DFT results

According to PET-OMat-S (machine-learned potential), rhombohedral ordered HgSe$_{0.2}$Te$_{0.8}$ in R3m has an incompressibility of 33 GPa. At the DFT (r2SCAN) level, RbInO2 in R-3m shows a mean atomic volume of 15.5 Å³/atom. At the SevenNet-l3i5 (machine-learned potential) level, tetragonal TaIr$_2$Cu in P4/mmm shows a G$_{VRH}$ of 77.38 GPa, a Young's modulus (Voigt–Reuss–Hill average) of 212.5 GPa, a C$_{11}$ of 386.2 GPa, a C$_{12}$ of 178.6 GPa, a C$_{13}$ of 259.5 GPa and a C$_{33}$ of 359.0 GPa. According to PET-MAD-S 1.6 (machine-learned potential), hexagonal dipotassium disulfide in P$\bar{6}$m2 has a mean atomic volume of 30.3 Å³/atom. At the PET-OMAD-S (machine-learned potential) level, tetragonal YPt$_2$Cu in I4/mmm shows an enthalpy of formation of -0.74 eV/atom. At the DFT (r2SCAN) level, AgAsCO in P21/m shows a reciprocal of the direction-averaged inverse hole effective mass of 0.477 m₀. At the DFT (r2SCAN) level, rhombohedral NaPbSeI in R3m shows a reciprocal of the direction-averaged inverse hole effective mass of 0.912 m₀. At the DFT (r2SCAN) level, orthorhombic ordered Cd$_{0.2}$Hg$_{0.6}$Zn$_{0.2}$Se in Imm2 (P = 4 GPa) (remark: without LO-TO splitting) shows an ω$_{max}$(Γ) of 221 cm^-1.